Calculated properties

When AlGa3P2Sb2 (space group #156) is calculated with PBEsol, the elastic Debye temperature θD is 320.7 K.

We ran PBEsol on VTi3C2N2 (space group #65) and found that its elastic Debye temperature θD is 977.4 K.

Experiment gives FeSe2 (Pnnm) a Debye temperature of 366 K (calorimetric). We ran r2SCAN on marcasite-type FeSe2 (space group #58) and found that its elastic Debye temperature θD is 485.2 K.

We ran PBEsol on Cu2ZrS3 (copper zirconium sulfide) (space group #12) and found that its elastic Debye temperature θD is 283.2 K.